1. CuSbSn (space group P4/nmm): WC (remark: doubtful) mean density of states in a window of roughly ±0.2 eV centred on EF 0.319 states/eV per atom